Calculated properties

Compound  Symmetry  Case  Theory  Remark  Substitution energy [eV]
AgCN4H4  P-1  Hg substituting for Ag, 1 in 4  vdW-DF3-opt1  doubtful: it includes the strain energy of another functional's geometry  0.8